Calculations on trigonal Ta$_3$TiC$_2$Sn$_2$ [#156] with HSE06 yield a density of states within about 0.2 eV of the Fermi level of 0.334 states/eV per atom.

With PBEsol, we obtain for Ag substituting for Pd (next to 8 Pd, 2 Pt and 2 Rh) in RhPtPd6 [P4/mmm] (1 in 24) a lattice constant a of 3.871 Å, a lattice constant c of 7.748 Å, a mean distance from the doped site to its 12 nearest neighbours of 2.752 Å and a change in volume per atom of 0.407 %.

Calculations on tetragonal IrRh$_6$Zn [#123] with r2SCAN yield a lattice constant a of 3.801 Å and a lattice constant c of 7.613 Å.

With LDA, we obtain for a neutral He$_{i}$ center in orthorhombic Mg$_2$Pt$_5$Sb [#55] (relative to the pure elements, supercell of 32 atoms) (remark: doubtful: it includes the strain energy of another functional's geometry) a formation energy of 2.8 eV.

With r2SCAN, we obtain for orthorhombic Ge$_5$SiC [#44] a lattice constant a of 3.742 Å, a lattice constant b of 3.750 Å and a lattice constant c of 37.45 Å.

With HSE06, we obtain for orthorhombic Ba$_4$Cu$_4$Co$_2$O$_4$Se$_3$S [#38] (remark: doubtful: it includes the strain energy of another functional's geometry) an energy of mixing from Ba2Cu2CoO2S2 and Ba2Cu2CoO2Se2 in the I4/mmm structure of 11.49 meV/atom.

Calculations on the (100) surface of Pt2AuZn6 [C2/m] (8.1 Å film) with PBEsol yield a surface energy of 1.6 J/m2.

Calculations on a sheet of trigonal H$_2$Cd$_2$O$_3$ [#164] (2L) with r2SCAN+D3(BJ) yield a cleavage energy of 0.5 J/m2.